Computed values

Formula  Symmetry  Case  Functional  Result
ordered W0.5Mo0.5O2  Cm, monoclinic  two-dimensional structure, 2 layers  PBE+D3(BJ)  EA 5.4 eV
ZrTiNbN3  P3m1, trigonal  (11-20)-oriented surface, 7.7 Å film  DFT (PBEsol)  specific surface energy 2.7 J m-2